{"compound": "ClFGe", "space_group": "P4/nmm", "method": "DFT (LDA)", "V/N [A^3/atom]": 15.5}